Crystal; System; Functional; Remark; Reaction threshold energy from thermochemistry at 0 K [eV]
the gas-phase dissociative ionization e⁻ + InCl2(NEt2) → InCl2 + NEt2⁺ (rearranged) + 2 e⁻; -; B2GP-PLYP-D3(BJ)//ωB97X-D3(BJ); not checked against measurements; 7.50
dissociative electron ionisation of an isolated BCl(OH)2 molecule giving neutral B(OH)2, Cl⁺ and 2 outgoing electrons; -; B2GP-PLYP-D3(BJ)//ωB97X-D3(BJ); not checked against measurements; 18.02
reaction BOCl2(g) + e⁻ → BCl2⁺(g) + O(g) + 2e⁻; -; r2SCAN-D4//ωB97X-D3(BJ); not checked against measurements; 13.35
dipolar dissociation (DD) channel e⁻ + C2F5Cl → F⁻ + [CF3CFCl]⁺ + e⁻ (gas phase); parent molecule: chloropentafluoroethane; PBE0-D3(BJ)//ωB97X-D3(BJ); not checked against measurements; 10.56
gas-phase dissociative ionization e⁻ + SiH2(tBu) → SiH(tBu) + H⁺ + 2 e⁻; -; r2SCAN-D4//ωB97X-D3(BJ); not checked against measurements; 16.68
reaction ClF5(g) + e⁻ → ClF4⁺(g) + F(g) + 2e⁻; -; CCSD(T)//ωB97X-D3(BJ); not checked against measurements; 12.76
gas-phase dissociative electron attachment e⁻ + SiMe(NMe2)3 → Si(NMe2)3⁻ + CH3; -; PBE0-D3(BJ)//ωB97X-D3(BJ); not checked against measurements; 2.88
the gas-phase dissociative electron attachment e⁻ + InCl3(OH2) → InCl2(OH2)⁻ + Cl; -; ωB97M-V//ωB97X-D3(BJ); not checked against measurements; 0.70